Computed values

Ru(0001) (clean) vs. a-SiO₂ (4.1 OH nm⁻²), initial uptake of tricarbonyl(trimethylenemethane)ruthenium after the inhibitor 1-hexyne (100 Pa; a full layer wherever it stays), precursor at 10 Pa | transition-state theory on rev-vdW-DF2//r2SCAN+rVV10 (no better than guessing on published processes) (remark: this method missed its lab check on sticking probabilities; first steps on ideal surfaces, not a film's selectivity; one patch of a glass that a learned potential made; the limits are for a further step that takes 1 s or no time; the reference surface relaxed to a lower form; the slab has a lower form; this approach missed its lab check on selectivity; uptake on Ru(0001) may be too low) | lower bound on the orders of magnitude by which uptake is faster on Ru(0001) than on SiO₂ at 250 °C -73.3 | lower bound on the orders of magnitude by which uptake is faster on Ru(0001) than on SiO₂ at 350 °C -61.5 | log10(uptake rate on Ru(0001) / uptake rate on SiO₂) at 250 °C, upper limit -71.0 | log10(uptake rate on Ru(0001) / uptake rate on SiO₂) at 350 °C, upper limit -57.5